Calculated properties

| formula | symmetry | system | functional | remark | result |
|---|---|---|---|---|---|
| alpha-GaN | - | nearest-neighbor V<sub>Ga</sub>–O<sub>N</sub> pair, charge +1, spin 3/2, about Cs symmetry, nucleus: Ga with 4 N at 1.93 to 1.95 Å, 1.93 Å from the atom with the most spin | HSE | a state with opposed spins is lower; the ground state is unsure | C<sub>Q</sub>(⁶⁹Ga) 12.0 MHz; nuclear quadrupole coupling asymmetry η 0.15; spin-up minus spin-down electron count in the atom's Voronoi cell -0.005 electrons; integrated s spin density inside the atomic PAW sphere -0.006 electrons; p contribution to the site's PAW-sphere spin magnetisation -0.012 electrons; integrated d spin density inside the atomic PAW sphere 0.009 electrons |
| InGaZnO4 | P2/m | vacancy of In, Ga and Zn ordered in rows, charge -2, spin 1/2, on the In site with 6 O at a mean 2.19 Å, about Cs symmetry, nucleus: Ga with 5 O at 1.86 to 2.21 Å, 4.62 Å from the atom with the most spin, mean of 2 alike | HSE | - | C<sub>Q</sub>(⁶⁹Ga) -10.7 MHz; nuclear quadrupole coupling asymmetry η 0.47; spin-up minus spin-down electron count in the atom's Voronoi cell 0.000 electrons |
| beta-Ga2O3 | C2/m | vacancy of Ga, charge -1, spin 1, on the Ga site with 4 O at a mean 1.84 Å, about C2h symmetry, nucleus: Ga with 4 O at 1.82 to 1.86 Å, 4.28 Å from the atom with the most spin, mean of 2 alike | r2SCAN on HSE06 geometries | - | C<sub>Q</sub>(⁶⁹Ga) 15.3 MHz; spin-up minus spin-down electron count in the atom's Voronoi cell 0.000 electrons |